compound	case	theory	remark	result
bare Cu(110)	band of the rock of CH3 bonded to N (mixed with the antisymmetric N-C stretch of CH3 bonded to N; the 4th highest in wavenumber of 4 such; one mode per cell) at the reacting site after the step SiMe3(NMe2) → SiMe3* + NMe2*, 1.1 nm² cell	PBEsol	not checked against measurements; the product may have lower forms	infrared intensity per cell for polarization perpendicular to the surface 0.0 km/mol
GaAs (gallium arsenide)	substitutional vanadium on the gallium site, defect charge -1, electron spin 3/2, point symmetry close to C_3v	r2SCAN on HSE06 geometries	-	total spin-up minus spin-down population of the As atoms 0.07 electrons; total spin-up minus spin-down population of the Ga atoms 0.25 electrons; total spin-up minus spin-down population of the V atoms 2.68 electrons